Within r2SCAN with semicore states, an O atom (bonded to 1 In and 3 Ga at 1.93 to 2.33 Å) in a-In-Ga-O (cation ratio In:Ga = 1:2) (quenched, defect-free, sample ID 2) (remark: such values missed their lab check; a learned potential made the glass) is found to have an electric quadrupole coupling constant C_Q of the O-17 nucleus of 2.54 MHz.

the reaction Ru(tmm)(CO)3* → Ru(CH2C(CH)CH2)(CO)3* + H* on Ru(0001) precovered with 7.5 NH per nm² (1.59 nm² cell, tmm: trimethylenemethane) was studied in rev-vdW-DF2, where its d(C–H) at the transition state for the bond being cleaved equals 1.73 Å, its magnitude of the TS imaginary frequency with the slab atoms held fixed equals 563 1/cm, its net Bader charge of the adsorbate at the transition state equals -1.47 e and its ΔZPE‡ (forward) equals -0.11 eV.

the product complex of the gas-phase reaction Al(CH3CH(CH3)O)(CH3)2 + Si(OCH3)(OSiH3)3 → Al(CH3O)(CH3)2 + Si(OSiH3)3(OCH(CH3)2) (singlet; second reactant: a molecular model of a methoxy group; surface modeled: silica) was studied in ωB97X-D3(BJ), where its r(Al–O) of the scissile bond equals 1.93 Å, its Mayer bond order of the Al–O bond broken in the reaction equals 0.48, its r(Si–O) of the scissile bond equals 2.87 Å, its Mayer bond order of the Si–O bond broken in the reaction equals 0.00, its r(Al–O) for the bond made in the reaction equals 1.77 Å and its Mayer bond order for the aluminum–oxygen bond established in the course of the reaction equals 0.79.

Within optB88-vdW//rev-vdW-DF2, Mo(CH2CHCHCH2)(CH2CHCHCH) adsorbed on Mo(110) (remark: the same calculation in rev-vdW-DF2 missed its lab check) is found to have an E_form (ref. Mo(s), CH₄(g), H₂(g)) of 5.42 eV.

Within r2SCAN+rVV10, polar Pca2₁ HfO₂ containing Sr on 3.12% of cation sites together with compensating O-site vacancies on 1.56% of O sites ((111) growth plane, 0% biaxial strain, disorder represented by a single quasi-random Hf₃₁SrO₆₃ supercell) is found to have a mean Born dynamical charge of Sr of 2.65 e, a mean Born dynamical charge of Hf of 5.17 e and a mean Born dynamical charge of O of -2.59 e.

Substitutional aluminum in cubic diamond (carbon) (charge +1, spin 1, about C3v symmetry, nucleus: Al with 4 C at 1.76 to 1.81 Å, part of the defect, 1.81 Å from the atom with the most spin) was studied in r2SCAN on HSE06 geometries (remark: probably depends on the cell's size; the isotropic part lacks core polarization), where its ²⁷Al isotropic hyperfine coupling constant equals -17.5 MHz and its ²⁷Al anisotropic hyperfine constant b (A∥ = a + 2b) equals -8.43 MHz.

Ruddlesden-Popper Ca2ZrO4 (stress-free, space group Pbca, the ideal Ruddlesden-Popper cell's axes a ≤ b, single domain at 0 K and fixed strain) was studied in r2SCAN+rVV10 with PBEsol's Born charges and ε∞, where its static ε_r (E ∥ a) equals 22.7, its zero-frequency dielectric constant for E ∥ b equals 22.7 and its ε_c(0) equals 14.9.

Within PBE0-D3(BJ)//ωB97X-D3(BJ), the gas-phase ion-pair formation e⁻ + ZrEt → Zr⁺ + C2H5⁻ + e⁻ (remark: not checked against measurements; a ground state's spin is unsure; an atom's spin-orbit lowering may be too small) is found to have an E_th (thermochemical, 0 K) of 9.19 eV.

Within rev-vdW-DF2, Ti(C₂H₅)Br₃(a) → TiBr₃(a) + C₂H₅(a) at the Al-terminated Al₃Ti(110) surface is found to have a d(Ti–C) at the transition state for the bond being cleaved of 3.78 Å, a magnitude of the TS imaginary frequency with the slab atoms held fixed of 61 1/cm, a net Bader charge of the adsorbate at the transition state of -1.74 e and a ΔZPE‡ (forward) of -0.05 eV.

Tungsten substituting for hafnium in monoclinic hafnium zirconate (Pc, no. 7) (net magnetization 2 μB (q = 0), 3 μB (q = -1)) was studied in HSE06 (remark: such values missed their lab check), where its Franck–Condon relaxation energy in charge state 0 after a vertical transition from charge state -1 equals 1.39 eV, its Huang–Rhys S of the final charge state 0 after a vertical transition at the geometry of charge state -1 equals 44, its effective harmonic phonon energy of the q = 0 potential energy curve in the 0/-1 configuration coordinate diagram equals 27 meV and its effective harmonic phonon energy of the q = -1 potential energy curve in the 0/-1 configuration coordinate diagram equals 21 meV.

Within RPBE//r2SCAN+rVV10, the reaction C6H13S* + H2O → HexSH + OH* at a full inhibitor layer of hexanethiol (bound by HexSH → C6H13S* + ½ H2; 6.1 per nm²) on bare W(110) (1.48 nm² cell) (remark: r2SCAN+rVV10 missed its lab check on layers' densities and losses; a higher saddle may lie on the way; an unconfirmed saddle; the reference surface relaxed to a lower form; the saddle may be that of another motion) is found to have an E_TS relative to the separated reactants of 1.65 eV.

Within r2SCAN + T-matrix and Boltzmann transport, Mo on B's site in zinc-blende BP (F-43m) (charge +1, 2 unpaired electrons, no free-carrier scattering, 1e20 defects/cm³) (remark: this method missed its lab check on dopants that give free carriers; leaves out scattering by the defect's spin or reorientation) is found to have an average phonon-defect scattering rate at 1.5 THz due to the mass difference only of 0.30 ns⁻¹, an average phonon-defect scattering rate at 2 THz due to the mass difference only of 1.1 ns⁻¹, an average phonon-defect scattering rate at 3 THz due to the mass difference only of 9.5 ns⁻¹, an average phonon-defect scattering rate at 4 THz due to the mass difference only of 84 ns⁻¹, an average phonon-defect scattering rate at 6 THz due to the mass difference only of 180 ns⁻¹ and an average phonon-defect scattering rate at 8 THz due to the mass difference only of 80 ns⁻¹.